Calculated properties

orthorhombic Mn-Pt-Cu compound MnPtCu₁₄ in #38 / r2SCAN / volume: 12.0 Å³/atom
tetragonal lanthanum platinum gold germanide (La₂PtAu₃Ge₄) in #115 / r2SCAN / mean Bader basin volume (La): 22.1 Å³ / mean Bader basin volume (Pt): 22.9 Å³ / mean Bader basin volume (Au): 23.5 Å³ / mean Bader basin volume (Ge): 17.3 Å³
CsLiBr2 in P4/nmm / r2SCAN+rVV10 / hole mass (in the ab plane): 0.59 m_e
monoclinic HgCrO₄ (mercuric chromate) in #14 / r2SCAN / electron density of states mass: 6.1 m_e / effective density of conduction states at 300 K: 3.8e+20 per cm³ / distance to the next conduction band: 0.00 eV / hole mass: 1.9 m_e / hole density of states mass: 3.9 m_e / effective density of valence states at 300 K: 1.9e+20 per cm³